First-principles data

clean Cu(111) surface, surface Cu atom (bonded to 9 Cu, and to C of the adsorbate; 0.2 Å above the adsorbate-free surface's top heavy atom; one of 4 alike) beside intact adsorbed Co2(CO)8, coverage 1.14 per nm² | RPBE ΔSCF on r2SCAN+rVV10 geometries (remark: its lab check passed, but had no case like this; at best metastable, as a reacted form is lower) | core-level Cu 2p3/2 binding energy (from the Fermi level, calibrated to one measured line) 933.15 eV | core-level Cu 2p3/2 binding-energy shift (relative to the substrate's own line) 0.34 eV
bare Cu2O(111), surface Cu atom (bonded to O, and to C, O and Mo of the adsorbate; 0.7 Å below the adsorbate-free surface's top heavy atom) beside intact adsorbed Mo(CO)6, coverage 0.81 per nm² | PBEsol ΔSCF on r2SCAN+rVV10 geometries (remark: its lab check passed, but had no case like this; another termination may be more stable; the surface is metastable, as it has a lower form; partly dissociated, with a bond stretched by over 18%; includes a rearrangement of the slab; its calibration, in a metal, may not carry over; a bond of the surface opens; less sure for a transition metal in a compound) | core-level Cu 2p3/2 binding energy (from the vacuum level of the adsorbate-free surface, calibrated to one measured line) 938.06 eV